ScIn$_{2}$AlN$_{4}$ (I$\bar{4}$, tetragonal) / AM05 / directionally averaged hole effective mass (harmonic mean): 3.422 m_e
In$_{2}$Ga$_{2}$Al$_{3}$P$_{7}$ (R3m, rhombohedral) / PBEsol / directionally averaged hole effective mass (harmonic mean): 0.293 m_e / isotropic shear modulus μ (Hill approximation): 42.49 GPa / VRH Young's modulus: 108.1 GPa / elastic constant C$_{11}$: 142.3 GPa / elastic constant C$_{12}$: 50.17 GPa
Ca$_{2}$Mg$_{2}$AsSe$_{2}$Cl (Imm2, orthorhombic) / r2SCAN / directionally averaged hole effective mass (harmonic mean): 0.638 m_e / largest normal-mode wavenumber at the simulation cell's Brillouin-zone center: 287.4 cm^-1 / E$_{mix}$ (ref. Ca$_{4}$AsSe$_{2}$Cl and Mg$_{4}$AsSe$_{2}$Cl, both I4/mmm): 36.40 meV atom⁻¹
BeCd4Te5 (I-4) / r2SCAN / directionally averaged hole effective mass (harmonic mean): 0.247 m_e
RhAlI6 (C2) / mBEEF (remark: doubtful) / directionally averaged hole effective mass (harmonic mean): 1.858 m_e
Sr4SeS3 (Pm-3m) / PBEsol / directionally averaged hole effective mass (harmonic mean): 0.460 m_e / isotropic shear modulus μ (Hill approximation): 33.07 GPa / VRH Young's modulus: 81.56 GPa / largest normal-mode wavenumber at the simulation cell's Brillouin-zone center: 200.2 cm^-1 / E$_{mix}$ (ref. SrS and SrSe, both Fm$\bar{3}$m): 11.06 meV atom⁻¹ / isotropic Poisson ratio (VRH): 0.233
InAl$_{3}$P$_{4}$ (Pm, monoclinic) / GLLB-SC / directionally averaged hole effective mass (harmonic mean): 0.452 m_e
ZnCd3STe3 (R3m) / PBEsol (remark: doubtful: the gap is so narrow that the bands may be inverted) / directionally averaged hole effective mass (harmonic mean): 0.126 m_e
CsLi2TeI (I4mm) / r2SCAN-L (remark: doubtful) / directionally averaged hole effective mass (harmonic mean): 1.309 m_e
ScInS$_{2}$ (R$\bar{3}$m, rhombohedral) / PBEsol (remark: doubtful: the gap is so narrow that the bands may be inverted) / directionally averaged hole effective mass (harmonic mean): 0.249 m_e
stannite Cu2ZnSiS4 (I-42m) / PBEsol / directionally averaged hole effective mass (harmonic mean): 0.486 m_e / isotropic shear modulus μ (Hill approximation): 37.47 GPa / VRH Young's modulus: 98.96 GPa / elastic constant C$_{11}$: 124.0 GPa / elastic constant C$_{12}$: 76.78 GPa
Ca$_{3}$Ga$_{3}$Ge$_{2}$SbO$_{14}$ (P321, trigonal) / PBEsol (remark: doubtful) / directionally averaged hole effective mass (harmonic mean): 4.419 m_e
Cs$_{2}$Ga$_{2}$Br$_{5}$Cl (P1, triclinic) / PBEsol (remark: doubtful) / directionally averaged hole effective mass (harmonic mean): 1.579 m_e
CdHfN2 (R-3m) / PBEsol / directionally averaged hole effective mass (harmonic mean): 0.486 m_e
Sc$_{3}$SbSe$_{2}$Te$_{4}$ (R3m, rhombohedral) / rVV10 / directionally averaged hole effective mass (harmonic mean): 0.539 m_e
Sr2Ag2Se3 (C2/m) / r2SCAN+D3(BJ)-ATM / directionally averaged hole effective mass (harmonic mean): 0.422 m_e
Pb$_{2}$CdS$_{2}$Se (Cm, monoclinic) / r2SCAN (remark: doubtful) / directionally averaged hole effective mass (harmonic mean): 0.528 m_e
BeAuVO$_{4}$ (I$\bar{4}$, tetragonal) / LDA (remark: doubtful) / directionally averaged hole effective mass (harmonic mean): 1.850 m_e
GaAl$_{3}$Sb$_{3}$As (Pmm2, orthorhombic) / LDA / directionally averaged hole effective mass (harmonic mean): 0.150 m_e / E$_{mix}$ (ref. GaAl$_{3}$As$_{4}$ and GaAl$_{3}$Sb$_{4}$, both Pmm2): 26.16 meV atom⁻¹
SrAg2S2 (P-3m1) / LDA (VWN) / directionally averaged hole effective mass (harmonic mean): 0.293 m_e
LuScAs$_{2}$O$_{8}$ (I$\bar{4}$m2, tetragonal) / LDA (remark: doubtful) / directionally averaged hole effective mass (harmonic mean): 2.022 m_e
Li$_{4}$HF$_{3}$ (Pm$\bar{3}$m, cubic) / TM / directionally averaged hole effective mass (harmonic mean): 1.994 m_e
Sc2InYN4 (C2/m) / PBEsol / directionally averaged hole effective mass (harmonic mean): 0.551 m_e / isotropic shear modulus μ (Hill approximation): 122.5 GPa / VRH Young's modulus: 302.5 GPa / isotropic Poisson ratio (VRH): 0.235 / speed of sound (longitudinal, polycrystalline): 7.735 km/s
Li$_{2}$PbS$_{3}$ (Imm2, orthorhombic) / r2SCAN (remark: doubtful: two programs disagree under PBEsol) / directionally averaged hole effective mass (harmonic mean): 0.858 m_e
AgMgRhH6 (F-43m) / r2SCAN+SOC (remark: doubtful) / directionally averaged hole effective mass (harmonic mean): 1.158 m_e
KCuS (P$\bar{6}$m2, hexagonal) / revTPSS / directionally averaged hole effective mass (harmonic mean): 0.421 m_e
Ca2LaFeO6 (Fm-3m) / r2SCAN (remark: not the ground state; doubtful) / directionally averaged hole effective mass (harmonic mean): 1.880 m_e
FrPtH (Cmcm) / r2SCAN+rVV10 (remark: doubtful) / directionally averaged hole effective mass (harmonic mean): 0.681 m_e
SrCaSc$_{4}$O$_{8}$ (F$\bar{4}$3m, cubic) / r2SCAN / directionally averaged hole effective mass (harmonic mean): 1.603 m_e / largest normal-mode wavenumber at the simulation cell's Brillouin-zone center: 648.2 cm^-1 / E$_{mix}$ (ref. CaSc$_{2}$O$_{4}$ and SrSc$_{2}$O$_{4}$, both Fd$\bar{3}$m): 3.454 meV atom⁻¹
NaInS2 (C2) / PBEsol / directionally averaged hole effective mass (harmonic mean): 0.649 m_e / isotropic shear modulus μ (Hill approximation): 16.76 GPa / VRH Young's modulus: 43.52 GPa / isotropic Poisson ratio (VRH): 0.298 / speed of sound (longitudinal, polycrystalline): 3.975 km/s
Sc$_{4}$LaBi$_{3}$O$_{12}$ (P1, triclinic) / PBEsol (remark: doubtful) / directionally averaged hole effective mass (harmonic mean): 1.850 m_e
CsAuSe$_{2}$O$_{8}$ (P$\bar{1}$, triclinic) / r2SCAN+D3(BJ)-ATM / directionally averaged hole effective mass (harmonic mean): 2.690 m_e